Calculated properties

crystal  space group  case  functional  remark  result  measured
rhombohedral SnBiSbS4  R3m, No. 160  two-dimensional crystal, 1 layer  DFT-LDA  -  ΔEf -0.4 eV per atom  -
orthorhombic Cd3F2BrCl3  Fmm2, No. 42  -  PET-MAD-S 1.6 (machine-learned potential)  -  maximum zone-centre phonon frequency ω_max of the modelled cell 521.1 cm-1; enthalpy of mixing ΔH_mix from the I4/mmm end members Cd3F2Br4 and Cd3F2Cl4 -0.043 meV atom⁻¹  -
tetragonal hafnium monocarbide (HfC)  I4/mmm, No. 139  F_C defect, under +1% of biaxial strain in the (001) plane, 1 in 16  GGA-PBEsol  doubtful  substitution energy E_sub -3.0 eV  -
rhombohedral CdHfCl6  R3, No. 146  -  MACE-MPA-0+D3(BJ) (machine-learned potential)  -  single-crystal elastic constant C44 5.22 GPa; Poisson's ratio (Voigt–Reuss–Hill average) 0.264  -
L12 Cu3Au  Pm-3m  (111) surface, 8.6 Å film  optB86b-vdW  -  calculated band-gap energy 0.0 eV  bulk Cu3Au (Pm-3m): band gap 0 eV (a metal, no gap)
Rh2O3(II)-type aluminium oxide(100) surface  -  14.2 Å film  HSE  -  calculated band-gap energy 5.7 eV  bulk Al2O3 (α (sapphire), R-3c): band gap 8.8 eV
tetragonal zirconium nickel tin (ZrNiSn)  I-4m2, No. 119  Al_Sn defect, under -1% of biaxial strain in the (001) plane, 1 in 8  GGA-PBEsol  -  substitution energy E_sub 1.1 eV  -
rhombohedral iron palladium (FePd)  R-3m, No. 166  -  GGA-PBE  without LO-TO splitting  highest-frequency Γ mode without LO–TO splitting 231 cm-1  -